First-principles data

At the PBE+D3(BJ) level, AlGaAsP (Pmm2) (+2.4% biaxial strain in the (010) plane) shows a computed smallest valence-to-conduction band gap at the same k-point of 1.282 eV.